First-principles data

PBEsol predicts that Na2ZnSiS4 in Pc has a magnetic moment of 0.00 μB per atom. r²SCAN+D4 predicts that yttrium oxybromide in P4/nmm has a lowest zone-center optical phonon frequency of 73 cm⁻¹, a maximum phonon frequency ω_max at Γ (with NAC) of 600 cm⁻¹ and a lowest principal static relative permittivity of 5.69. r2SCAN predicts that Li2Mg2In in R-3m (wavelength: 300, thickness: 10) has a lowest principal plasma energy of 5.11 eV, a reflectivity at 300 nm of 76 %, a localised surface plasmon Q factor (−ε1/ε2) for 300 nm light of 2.13, a L* of 89, a CIELAB red–green component of -1 and a b* value of -1. r2SCAN predicts that technetium trioxide in P4/nmm has a ΔHf of -1.45 eV atom⁻¹. r2SCAN predicts that KSmHf2O6 in Pmn21 (remark: without LO-TO splitting) has a highest Γ-point phonon frequency of 797 cm⁻¹. r²SCAN+rVV10 predicts that yttrium bromide in P63/mcm has a cell volume per atom of 35.1 Å³/atom. PBE gives KRh2In4 in P4/mmm a magnetic moment of 0.00 μB per atom. r2SCAN gives KAg2AuO2 in Ibam a cell volume per atom of 17.9 Å³/atom. r²SCAN+U predicts that Ni3UO6 in R3 has a ΔHf of -1.97 eV atom⁻¹. at 0 K, r²SCAN predicts that Zn2TiO4 in Cc has a maximum clamped Pockels coefficient r^S of 39.02 pm/V, a clamped n³r along the optimal direction of 460.1 pm/V and a largest clamped electro-optic figure of merit n³r/ε with ε along the field of 5.11 pm/V. r²SCAN+rVV10 predicts that Hg7Sb2 in R-3m has a calculated band gap of 0.00 eV. r²SCAN+rVV10 gives ordered K0.25Na1.75BeI4 in Pm a ΔHf of -1.12 eV atom⁻¹.